DFT results

compound & space group & system & method & remark & result \\
\hline
HfSiO4 & I41/amd & La on Hf's site next to interstitial H & HSE06 hybrid DFT & shallow levels aren't counted & max. stable charge state 2 e; minimum stable defect charge q -2 e \\
hexagonal La2O3 & P-3m1 & Sr on La's site next to a vacancy of O & HSE06 hybrid DFT & shallow levels aren't counted & max. stable charge state 1 e; minimum stable defect charge q -3 e \\
C & Fd$\bar{3}$m, cubic & substitutional nitrogen dopant complexed with a substitutional beryllium dopant & HSE06 hybrid DFT & shallow levels aren't counted & max. stable charge state 1 e; minimum stable defect charge q -1 e \\
zinc-blende SiGe & F-43m & Ga on Si's site next to interstitial F, an ordered alloy & HSE06 hybrid DFT & Ga_Si–F_i(0) can rearrange into a lower defect; Ga_Si–F_i can rearrange into a lower defect; shallow levels aren't counted & max. stable charge state 0 e \\
beta-N$_4$Si$_3$ & - & substitutional titanium on the silicon site complexed with substitutional carbon on the silicon site & HSE06 hybrid DFT & shallow levels aren't counted & max. stable charge state 1 e \\
4H-CSi & - & antisite silicon on the carbon sublattice complexed with substitutional oxygen on the carbon site & HSE06 hybrid DFT & shallow levels aren't counted & max. stable charge state 2 e; minimum stable defect charge q 0 e \\
monoclinic Ga$_2$O$_3$ & - & substitutional silicon on the gallium site complexed with substitutional beryllium on the gallium site & HSE06 hybrid DFT & shallow levels aren't counted & max. stable charge state 1 e; minimum stable defect charge q 0 e \\
c-AsB & - & antisite arsenic on the boron sublattice complexed with antisite arsenic on the boron sublattice & HSE06 hybrid DFT & shallow levels aren't counted & max. stable charge state 3 e; minimum stable defect charge q 0 e \\
2H-Se$_2$W & - & substitutional tantalum on the tungsten site complexed with substitutional phosphorus on the selenium site & HSE06 hybrid DFT & shallow levels aren't counted & max. stable charge state 0 e; minimum stable defect charge q -2 e \\
wurtzite ZnO & P63mc & Cu on Zn's site next to Li on Zn's site & HSE06 hybrid DFT & shallow levels aren't counted & max. stable charge state 0 e; minimum stable defect charge q -1 e \\
monoclinic O$_2$Zr & - & substitutional germanium on the zirconium site complexed with substitutional germanium on the zirconium site & HSE06 hybrid DFT & shallow levels aren't counted & max. stable charge state 1 e; minimum stable defect charge q -4 e \\
alpha-quartz O$_2$Si & - & silicon-site vacancy complexed with an oxygen-site vacancy & HSE06 hybrid DFT & a lower state of v_O–v_Si(+2) may be missing; v_O–v_Si(+2) may not be converged; shallow levels aren't counted & max. stable charge state 2 e \\